Calculated properties

Crystal	Symmetry	System	Functional	Remark	First plasmon energy Ep (best-conducting or mean polarisation) [eV]
Ba5Bi6O18	C2/c	-	r2SCAN, for the best-conducting or the mean polarisation	-	1.74
Sr3Ca2Ge	P4132	wavelength: 633, thickness: 10	r2SCAN, for the best-conducting or the mean polarisation	above a zero of ε1 at 4.11 eV that is too damped to count	9.06
NaMgPb intermetallic	P4/nmm	-	r2SCAN, for the best-conducting or the mean polarisation	-	1.83
Ni4AlSi3	R3	wavelength: 1240, thickness: 10	r2SCAN, for the best-conducting or the mean polarisation	above a zero of ε1 at 0.50 eV that is too damped to count	20.89
Nb2ON2F	Cmmm	wavelength: 633, thickness: 10	PBEsol, for the best-conducting or the mean polarisation	-	1.78
Sc7O2N5	Immm	-	r2SCAN, for the best-conducting or the mean polarisation	-	1.98
Mo4C15O4N3Cl8	Amm2	-	r2SCAN, for the best-conducting or the mean polarisation	-	2.71
YB2C2	P4/mbm	-	r2SCAN, for the best-conducting or the mean polarisation	-	1.65
perovskite strontium ferrate(IV)	-	-	r2SCAN, for the best-conducting or the mean polarisation	above a zero of ε1 at 1.11 eV that is too damped to count	4.15
Cu12Be3Si4 (copper beryllium silicide)	I-43d	wavelength: 633, thickness: 10	r2SCAN, for the best-conducting or the mean polarisation	above a zero of ε1 at 0.56 eV that is too damped to count	18.46
Li6GeSbSeS	I4mm	-	r2SCAN, for the best-conducting or the mean polarisation	above a zero of ε1 at 2.98 eV that is too damped to count	14.66
Sc2SbBr2	P-3m1	wavelength: 555, thickness: 200	PBEsol, for the best-conducting or the mean polarisation	above a zero of ε1 at 1.04 eV that is too damped to count	10.14
MgCuGa2 intermetallic	P4_2/mnm	-	r2SCAN, for the best-conducting or the mean polarisation	-	13.24
MgAl5 intermetallic	P6_3/mmc	-	r2SCAN, for the best-conducting or the mean polarisation	-	15.12
W5Nb3Ti2Si8N22	P-6m2	-	r2SCAN, for the best-conducting or the mean polarisation	above a zero of ε1 at 0.53 eV that is too damped to count	16.76
Ca3Sc2S5	C2/m	-	r2SCAN, for the best-conducting or the mean polarisation	-	1.83
Ba2NiO4 (barium nickel oxide)	I4/mmm	-	r2SCAN, for the best-conducting or the mean polarisation	above a zero of ε1 at 1.53 eV that is too damped to count	2.28
LiGe (lithium germanide)	P2/m	-	r2SCAN, for the best-conducting or the mean polarisation	-	15.37
Ta2Zn3Al14Ge	R-3m	wavelength: 633, thickness: 10	PBEsol, for the best-conducting or the mean polarisation	-	15.95
Y6Ca2SbSe7	P6_3/mmc	-	r2SCAN, for the best-conducting or the mean polarisation	above a zero of ε1 at 1.94 eV that is too damped to count	16.14
rocksalt scandium monoselenide	Fm-3m	-	r2SCAN, for the best-conducting or the mean polarisation	-	2.50
ScNiC2 (scandium nickel carbide)	P4/nmm	wavelength: 633, thickness: 10	r2SCAN, for the best-conducting or the mean polarisation	above a zero of ε1 at 0.88 eV that is too damped to count	14.05
Cu5Be5Zn2 intermetallic	P4mm	-	r2SCAN, for the best-conducting or the mean polarisation	-	16.63
Li5Mg5Ga2	C2/m	-	r2SCAN, for the best-conducting or the mean polarisation	-	11.34